Computed values

Sn2InAu4 (space group Pbam), (010) facet, d_slab = 15.6 Å by LDA -> D(E) averaged from about 0.2 eV below to about 0.2 eV above EF 0.348 states/eV per atom
pyrite-type GeN2 by MS0 -> calculated maximum gap around the Fermi energy 2.972 eV, calculated E_LUMO − E_HOMO 2.972 eV
InSrBa (space group F-43m), (110) facet, d_slab = 11.5 Å by mTASK (remark: doubtful: the run may have ended in a false, metastable or unconverged electronic or spin state) -> D(E) averaged from about 0.2 eV below to about 0.2 eV above EF 1.496 states/eV per atom
SnS2 (space group Cmc2_1) by rev-vdW-DF2 -> calculated E_gap 1.0 eV [experiment: SnS2 (hexagonal, P-3m1): band gap 2.3 eV]
BiLuO3 (space group Pnma) by WC (remark: doubtful: it includes the strain energy of another functional's geometry) -> E_form -2.4 eV/atom
BiCu2Ba2S5 (space group C2/m), (010) facet, d_slab = 6.0 Å by r²SCAN -> calculated E_gap 0.0 eV
TaNb14Mo (space group P4/mmm), neutral Nb vacancy (site 3 of 5), 32-atom cell by r²SCAN+SOC -> D(E) averaged from about 0.4 eV below to about 0.4 eV above EF 1.199 states/eV per atom
CsCaHF2 (space group P4/mmm), Bi substituting for Ca, 1 in 6 by WC -> total magnetic moment per cell 1 Bohr magnetons, maximum local spin moment 0.307 Bohr magnetons
Al4Y5La (space group P4/mmm), neutral V_Y defect (site 3 of 3), 40 atoms/cell by PBEsol -> D(E) averaged from about 0.4 eV below to about 0.4 eV above EF 0.740 states/eV per atom
Hf2ZrCoCu2Al3 (space group Amm2), (110) surface, 5.6 Å film by r²SCAN+rVV10 -> D(E) averaged from about 0.2 eV below to about 0.2 eV above EF 0.750 states/eV per atom
Ni4Br5Cl3 (space group P1) by SCAN+rVV10 -> calculated E_gap 0.2 eV
Sc2SiSe (space group R-3m), (11-20) surface, 7.6 Å film by r²SCAN+SOC -> calculated E_gap 0.0 eV
NbTi3Ge5Si3 (space group P2), Bi_Ge defect (next to 4 Ge, 1 Nb, 5 Si and 4 Ti), 1/15 substitution by v2-sregTM -> D(E) averaged from about 0.4 eV below to about 0.4 eV above EF 0.333 states/eV per atom
α-cristobalite GeO2 (space group P4_12_12), neutral V_O defect, supercell of 24 atoms, under germanium-rich conditions by LDA (remark: doubtful: it includes the strain energy of another functional's geometry) -> energy of formation 0.7 eV
rhombohedral double perovskite NiMnLa2O6 by PBEsol -> maximum local spin moment 2.647 Bohr magnetons [experiment: NiMnLa2O6 (double perovskite): ordered moment 3 μB (ceramic, for Mn, neutron diffraction)]
CaAl2O4 (space group P21/m), Rh substituting for Ca, 1 in 4 by AM05 (remark: doubtful: it includes the strain energy of another functional's geometry) -> substitution energy E_sub 8.2 eV
TaSn3S4Se4 (space group P2/m), Te substituting for S (next to 2 Sn and 1 Ta), 1 in 8 by rVV10 -> substitution energy E_sub 0.9 eV
RuV2Ti (space group F-43m), (110) facet, d_slab = 8.5 Å by HSE06 -> D(E) averaged from about 0.2 eV below to about 0.2 eV above EF 0.775 states/eV per atom
Al3GaIn3N7 (space group R3m), neutral V_Al defect (site 2 of 3), 42 atoms/cell by LDA (remark: doubtful: the moment doesn't fit the electron count, so bands are partly filled on this k-mesh) -> total magnetic moment per cell 2.75 Bohr magnetons, maximum local spin moment 0.741 Bohr magnetons
Pt2La2Ca (space group P4/mbm), (101) facet, d_slab = 14.4 Å by HSE06 -> D(E) averaged from about 0.2 eV below to about 0.2 eV above EF 0.696 states/eV per atom
Ta3Nb2Fe (space group Cmmm), (100) surface, 9.0 Å film by HSE06 -> magnetic moment 0.3 Bohr magnetons per atom
RhZr6Sb2 (space group P31m), Pb_Sb defect, 1/6 substitution by PBEsol -> substitution energy E_sub 1.4 eV
Rb2VCl3F (space group Immm), (100) surface, 8.4 Å film by HISS (remark: not the ground state) -> magnetic moment 0.4 Bohr magnetons per atom
ZrS2I2 (space group C2/m) by HSE06+D3 -> calculated direct band gap 2.260 eV
MgCd3Hg2Te6 (space group P3m1), In substituting for Cd (site 1 of 3), 1 in 9 by HSE06 -> calculated maximum gap around the Fermi energy 0.605 eV, calculated E_LUMO − E_HOMO 0.000 eV
CN, thin (010)-oriented layer, roughly 11 Å in thickness, outermost C sites occupied by Si by r²SCAN -> D(E) averaged from about 0.2 eV below to about 0.2 eV above EF 0.189 states/eV per atom
SnBiAgS4 (space group Imma), Sb_Sn defect, 1/4 substitution by HSE06 (remark: doubtful: it includes the strain energy of another functional's geometry) -> substitution energy E_sub 1.2 eV
BiIn4Ag2SbTe4 (space group C222) by PET-OMat-S (machine-learned potential) -> bulk modulus B0 34 GPa
CuNiCo2 (space group I-4m2), (100) facet, d_slab = 7.0 Å by PBEsol -> calculated E_gap 0.0 eV
HfSeHBr (space group R3m), 2D form, 3 layers thick by MACE-MPA-0+D3(BJ) (machine-learned potential) -> energy of cleavage 0.4 J m-2
Zn2CuY3 (space group P4/mmm) by PBEsol -> elastic stiffness constant C33 102.3 GPa, elastic stiffness constant C44 39.61 GPa, Voigt-Reuss-Hill Poisson ratio ν_VRH 0.289, polycrystalline P-wave velocity 4.386 km/s, isotropic aggregate VS 2.388 km/s, ΘD (elastic) 286.6 K
La8Ge3AsTe4 (space group R-3m), Cl_Te defect (site 2 of 2), 1/8 substitution by MACE-MPA-0 (machine-learned potential) -> substitution energy E_sub -0.4 eV